At the DFT-r2SCAN level, HfNbSnB in P-6m2 shows a cell volume per atom of 17.4 Å3/atom.
According to DFT-HSE06, K2CaPdF6 in R-3 has a cell volume per atom of 16.3 Å3/atom.